{"formula": "a-SiO2 (1.4 free OH nm⁻²)", "case": "etch step (*O)SiF3 + HF(g) + NH3(g) → *OH + NH3(g) + SiF4(g) (HF breaking the last Si-O back bond, with NH3 as the proton's relay; once the site has reacted with 2 HF), at the Si that starts bonded to F at 1.56, F at 1.57, F at 1.58 and O at 1.59 Å, whose 1.59 Å bond breaks, 1.45 nm² cell", "xc": "HSE06-D3(BJ)//r2SCAN+rVV10", "remark": "not checked against measurements; one patch of a glass that a learned potential made; one site of one small amorphous model; the surface is metastable, as it has a lower form", "energy change on co-adsorbing the two unreacted molecules (negative means bound) [eV]": -1.16, "energy of reaction for infinitely separated reactants and products [eV]": 0.03, "overall reaction energy at the best site identified (reactants and products both separated) [eV]": -0.04, "ΔE (separated reactants → adsorbed products) [eV]": -1.08, "energy change on desorption of both gaseous product molecules [eV]": 1.12}
{"formula": "amorphous Si3N4 with 4.3 NH2 and 4.3 NH per nm²", "case": "etch step (*N)3Si(NH2) + HF(g) + NH3(g) → (*N)2SiF(NH2) + *NH + NH3(g) (HF breaking the Si-N back bond, with NH3 as the proton's relay), at the Si that starts bonded to N at 1.73, N at 1.73, N at 1.79 and N at 1.79 Å, whose 1.79 Å bond breaks, 1.16 nm² cell", "xc": "rev-vdW-DF2//r2SCAN+rVV10", "remark": "not checked against measurements; one patch of a glass that a learned potential made; one site of one small amorphous model; the surface is metastable, as it has a lower form", "energy change on co-adsorbing the two unreacted molecules (negative means bound) [eV]": -1.42}